Simulation summary

| Compound | Case | Method | Remark | Lower limit of the common logarithm of the Mo(110)-to-AlN uptake-rate ratio at 250 °C | Lower limit of the common logarithm of the Mo(110)-to-AlN uptake-rate ratio at 400 °C | Lower limit of the common logarithm of the Mo(110)-to-AlN uptake-rate ratio at 550 °C | Orders of magnitude by which uptake on Mo(110) is faster than on AlN at 250 °C, upper limit | Orders of magnitude by which uptake on Mo(110) is faster than on AlN at 400 °C, upper limit | Orders of magnitude by which uptake on Mo(110) is faster than on AlN at 550 °C, upper limit |
|---|---|---|---|---|---|---|---|---|---|
| pristine Mo(110) against AlN(0001) whose top-layer Al atoms carry NH2 (75%) or NH3 (25%) | initial uptake of MoCl5 after the inhibitor 3-hexyne (100 Pa; a full layer wherever it stays), gas-phase precursor at a pressure of 10 Pa | transition-state theory on rev-vdW-DF2//r2SCAN+rVV10 (no better than guessing on published processes) | this method missed its lab check on sticking probabilities; first steps on ideal surfaces, not a film's selectivity; the limits are for a further step that takes 1 s or no time; this approach missed its lab check on selectivity; uptake on AlN may be too low; uptake on Mo(110) is rough | 1.7 | -1.7 | -3.8 | 4.5 | 3.9 | 3.3 |